First-principles data

praseodymium scandium germanide (PrScGe) (space group I4/mmm), (001)-oriented surface by DFT (r2SCAN) → work function 2.4 eV
half-Heusler NbCoSb (space group F-43m) by DFT (PBEsol) → density 8.84 g cm⁻³, DOS(EF) 1.39 per eV per atom [experiment: density = 8.844 g/cm³ (half-Heusler, polycrystal, from lattice constant, hot pressed at 900 C, X-ray density)]
intermetallic La2RhGa (space group Amm2), (001)-oriented surface by RPBE (remark: on the second side of (001), nearest to Ga) → final-state energy EFS for N2 dissociation (adjacent fragments, RPBE) -1.91 eV
rhodium tantalum oxide (RhTaO4) (space group I4_1md) by r2SCAN+rVV10 → shear modulus μ 90 GPa, modulus of elasticity 241 GPa
Na2HgO2 (space group I4/mmm), (110) surface by band alignment in G0W0 (on r2SCAN's bands) → ionization energy (G0W0) 6.15 eV, EA (G0W0, most stable surface) 2.73 eV
La2CsH2S2 (space group R-3m), compare: mixture by BEEF-vdW → energy of formation ΔEf at the BEEF-vdW level -1.350 eV atom⁻¹, standard deviation σ_BEEF of the formation energy E_f 0.135 eV atom⁻¹, ensemble uncertainty of the reaction energy for formation from the competing phases 32 meV/atom, ensemble probability of stability against decomposition into its competing phases 6 %
nickel indium telluride (Ni11In2Te4) (space group Amm2) by r2SCAN+rVV10 → atomic volume 16 Å³/atom
InOBr (space group P4/nmm) by r2SCAN+rVV10 → atomic volume 24 Å³/atom
SnLi2PoO6 (space group Pnn2) by G₀W₀@r2SCAN → computed fundamental band gap from G₀W₀ 3.22 eV
intermetallic CaYPd6 (space group P4/mmm), hydrogen in an interstitial position (H_{i}) by DFT (r2SCAN) → interstitial hydrogen binding energy 0.54 eV, ΔV_rel(H_i) 2.3 Å³, net spin moment change of the simulation cell after inserting one hydrogen atom 0.00 μ_B
AgNbSe3 (space group Cmcm) by DFT (r2SCAN) → atomic volume 21 Å³/atom
intermetallic TbNiAl2 (space group Cmcm) by DFT (r2SCAN) → density 6.34 g cm⁻³, energy relative to competing phases -33 meV/atom, DOS(EF) 0.40 per eV per atom
Hg–S in GaN by VASP (PBE+U) → activation energy for hole capture 0.0710 eV, photoluminescence energy 2.42 eV
phosphorus-doped CdTe containing 50 mol% ZnTe, with a dopant concentration of 10^17 cm⁻³, grown at 1000 °C and anion share 0 by our DFT code (r2SCAN) → log₁₀ of the free-hole density nh in cm⁻³ 17.65, dopant supersaturation -1.39 eV
La3Te2Br2 (space group R-3m) by vdW-DF3-opt2 → atomic volume 34 Å³/atom
actinium gallium germanide (AcGaGe) (space group Imma) by DFT (r2SCAN) → net spin moment 0.0 μ_B/atom
AsTe3 (space group C2) by r2SCAN+rVV10 → formation energy from the elements 0.0 eV atom⁻¹
potassium zinc oxide (K2Zn3O4) (space group C2/c) by hybrid DFT (HSE06) → computed Eg 3.2 eV
intermetallic Co2GaSn2 (space group P-3m1), no spin by DFT (r2SCAN) → computed Eg 0.0 eV
intermetallic LuMoRu2 (space group Fm-3m) by r2SCAN+rVV10 → net spin moment 0.0 μ_B/atom
sodium tin fluoride (Na2SnF6) (space group P-31m), ion: Na, by: vacancy, directions: 3 by r2SCAN (on a learned potential's structures, which DFT didn't relax again where its forces were small, with any size correction from that potential's own relaxations) → Em (Na vacancy, 3D) 0.37 eV
germanium containing 10^20.06 gallium atoms per cm³ and grown at 900 °C by HSE (25% exact exchange in Si, 33% in Ge) defect energies in mass action (remark: an upper limit) → base-10 logarithm of the compensating charge per cubic centimeter 12
Si–NH–Si dimer terminated by F (left) and Cl (right) by DFT (PBE) → energy cost of strain and steric crowding 0.22 eV per dimer, ionization potential 5.27 eV
Pd3H4 (space group Fm-3m) by r2SCAN+rVV10 → computed Eg 0.0 eV